DFT results

HfTaNi4Si4 [Cmmm]
functional: DFT (r2SCAN)
density: 9.043 g/cm³
mean distance to the nearest neighbour: 2.352 Å
lattice constant a: 5.148 Å
lattice constant b: 9.794 Å
lattice constant c: 5.146 Å
mean distance from Hf to its 16 nearest neighbours: 2.936 Å

hexagonal Al<sub>2</sub>Ti<sub>6</sub>C [P-62m]
functional: r²SCAN+SOC
calculated band gap: 0.0 eV